freestanding (001)-oriented Hf₀.₅Zr₀.₅O₂ thin film 8 cation layers thick, cut from the ferroelectric orthorhombic Pca2_1 phase, polarization along the c axis, alternating Hf/Zr layers, OH⁻ added to the positive side and H⁺ to the negative side, 1 of each per 26 Å² surface cell by one-shot HSE06 on r²SCAN+rVV10 orbitals and geometries (remark: not checked against measurements; sensitive to the arrangement of H; the k-mesh can miss a band edge) → ionization potential E_vac − E_VBM at the positively polarized surface 7.42 eV, IP (P⁻ surface) 7.14 eV, depth of the conduction band minimum below the vacuum level of the positive polar face 2.21 eV, E_vac − E_CBM at the negative polar face 1.93 eV, calculated E_gap (counting any surface states) 5.21 eV
slab model of the monoclinic ZrO₂ (100) surface (P21/c, free-standing, 6 cation layers), double-sided HF adsorption, 1 per side per 28 Å² cell by HSE06 on r²SCAN+rVV10 geometries (remark: not checked against measurements; sensitive to the arrangement of H; the k-mesh can miss a band edge) → energy from the valence band maximum to the vacuum level (average of both surfaces) 9.05 eV, EA (average of both surfaces) 3.68 eV, calculated E_gap (counting any surface states) 5.37 eV
slab model of the monoclinic HfO₂ (001) surface (P21/c, free-standing, 2 cation layers), clean slab by one-shot HSE06 on r²SCAN+rVV10 orbitals and geometries (remark: not checked against measurements; it may have no barrier to the lower form; only metastable; the k-mesh can miss a band edge) → E_vac − E_VBM at the surface with the higher E_vac 7.99 eV, ionization energy of the surface with the lower vacuum level 7.97 eV, electron affinity referenced to the higher of the slab's two vacuum levels 2.99 eV, χ (surface with lower E_vac) 2.97 eV, calculated E_gap (counting any surface states) 5.00 eV